Computed values

RPBE ΔSCF on r²SCAN+rVV10 geometries run on bare RuAl (110) substrate, surface Ru atom (bonded to H, 6 Al and 4 Ru; level with the adsorbate-free surface's top heavy atom) beside reacted SiH2 (split into SiH (on Ru) and H (on Ru)), at a coverage of 1.00/nm² (remark: its lab check passed, but had no case like this; other products may be lower) finished: core-level Ru 3d5/2 binding-energy shift (relative to the substrate's own line) = -0.07 eV